Calculated properties

formula & symmetry & system & functional & remark & result \\
\hline
Rh3Ag2Sb & P-3m1 & - & r2SCAN-L & doubtful: it includes the strain energy of another functional's geometry & formation energy -0.03 eV per atom \\
Ba4MgS5 & #166 & - & LDA & - & formation energy -2.18 eV per atom \\
MgLa2Al & #225 & - & PET-OMAD-S (machine-learned potential) & - & volume 27.6 Å³ per atom \\
AgMn2InTe4 & I-42m & -1.5% biaxial strain in the (001) plane & MACE-MPA-0+D3(BJ) (machine-learned potential) & without LO-TO splitting & highest zone-center phonon frequency 188 cm⁻¹ \\